Computed values

rhombohedral manganese(II) metasilicate (MnSiO₃) (No. 148), +1.6% (0001) biaxial strain, out-of-plane dimension fixed by HSE -> lowest optical phonon frequency at Γ (imaginary shown as negative) 163.1 cm-1
orthorhombic ordered InTe₀.₅S₀.₅ (No. 31) by TASK -> effective mass of electrons 0.20 m0